{"compound": "trigonal selenium", "space_group": "P3221, No. 154", "system": "under biaxial strain of +2% in the (11-20) plane", "method": "SevenNet-0+D3(BJ) (machine-learned potential)", "strain energy [meV/atom]": 1.816, "mean in-plane stress σ∥ (positive = tensile) [GPa]": 0.596}
{"compound": "tetragonal SrAl2TiO6", "space_group": "I-42m, No. 121", "method": "SevenNet-l3i5 (machine-learned potential)", "remark": "without LO-TO splitting", "highest phonon wavenumber at q = 0 (without LO–TO splitting) [cm-1]": 802}
{"compound": "rock-salt sodium fluoride", "system": "under 4 GPa", "observed": "NaF (Fm-3m) at ambient pressure: band gap = 11.0 eV", "method": "GW (G₀W₀@PBE)", "theoretical band gap Eg [eV]": 11.4}
{"compound": "orthorhombic KLi2AuO2", "space_group": "Ama2, No. 40", "method": "DFT (PBE)", "formation enthalpy [eV/atom]": -1.1}